* trigonal ScGa₃Al₂N₆ (space group #156): PBEsol formation energy -1.0 eV per atom
* tetragonal ordered Sn₀.₂Si₀.₈C (space group #119): LDA (remark: doubtful: it includes the strain energy of another functional's geometry) formation energy 0.0 eV per atom